- NaAlSiSe4 (I-4): PBEsol effective mass of electrons 0.30 m₀
- MgScNO (Pbcm): PBEsol effective mass of electrons 0.61 m₀
- CsSe3 (P-1), +0.8% uniaxial strain along [001]: r2SCAN effective mass of electrons 1.06 m₀
- hexagonal RbScS₂ (P6₃/mmc), at the lattice parameters of CsScS₂: PBEsol effective mass of electrons 0.68 m₀
- trigonal HfSnS₄ (P3̄m1): r²SCAN+rVV10 effective mass of electrons 0.64 m₀
- KAgO2 (Pmmm), -2% biaxial strain in the (001) plane: PBEsol effective mass of electrons 0.69 m₀
- monoclinic SiH₃F (P2₁/c): r²SCAN+D3(BJ) (remark: doubtful) effective mass of electrons 0.90 m₀
- rhombohedral COTe (R3m): TASK (remark: doubtful) effective mass of electrons 1.73 m₀
- orthorhombic MgV₂O₅ (Cmcm): r2SCAN effective mass of electrons 2.71 m₀
- 36H-SiC (P3m1), under biaxial strain of -1.5% in the (0001) plane: r2SCAN effective mass of electrons 0.52 m₀ [expt.: unstrained SiC (alpha, wurtzite, P63mc): electron mass = 0.6 m_e (300 K)]
- ilmenite-type ZnSiO₃ (R3̄): SOGGA effective mass of electrons 0.34 m₀
- monoclinic In₂Ga₂SSe₃ (Pm): rev-vdW-DF2 effective mass of electrons 0.10 m₀